First-principles data

The neutral Vac_Fe defect in double perovskite FeCa₂SbO₆ (calculated in a cell of 40 atoms) was studied in r2SCAN (remark: not the ground state), where its total spin magnetic moment of the cell equals 12 Bohr magnetons and its largest local magnetic moment (spin contribution) equals 4.039 Bohr magnetons.
Within BLYP, Si substituting for O (6-fold site) in hexagonal La2O3 in P-3m1 (1 in 18) is found to have a total spin magnetic moment of the cell of 2 Bohr magnetons and a largest local magnetic moment (spin contribution) of 0.957 Bohr magnetons.
A neutral Ca vacancy in perovskite CsCaH3 in Pm-3m (40-atom cell) was studied in r²SCAN+D4, where its total spin magnetic moment of the cell equals 2 Bohr magnetons and its largest local magnetic moment (spin contribution) equals 0.128 Bohr magnetons.
The N_O defect in RaB₂SnO₆ in R-3, no. 148 (1 out of 18) was studied in r2SCAN (remark: doubtful: the cell isn't fully relaxed), where its total spin magnetic moment of the cell equals 1 Bohr magnetons and its largest local magnetic moment (spin contribution) equals 0.508 Bohr magnetons.
The Co_Si defect (site 3 of 4) in ordered Ge₀.₁₂₅Si₀.₈₇₅ in P-4m2, no. 115 (1 out of 28) was studied in LDA (remark: doubtful: the moment doesn't fit the electron count, so bands are partly filled on this k-mesh), where its total spin magnetic moment of the cell equals 0.781 Bohr magnetons and its largest local magnetic moment (spin contribution) equals 0.404 Bohr magnetons.
The N_O defect (4-fold site) in KSbP₂O₈ in R-3, no. 148 (1 out of 32) was studied in r2SCAN, where its total spin magnetic moment of the cell equals 1 Bohr magnetons and its largest local magnetic moment (spin contribution) equals 0.567 Bohr magnetons.
Within r2SCAN, a neutral Sr vacancy in SrS2 in C2/c (24-atom cell) (remark: doubtful: the moment doesn't fit the electron count, so bands are partly filled on this k-mesh) is found to have a total spin magnetic moment of the cell of 1.697 Bohr magnetons and a largest local magnetic moment (spin contribution) of 0.116 Bohr magnetons.
The Pb_Sb defect in CaCsSbCl₆ in P312, no. 149 (25% Pb doping) was studied in LDA, where its total spin magnetic moment of the cell equals 1 Bohr magnetons and its largest local magnetic moment (spin contribution) equals 0.188 Bohr magnetons.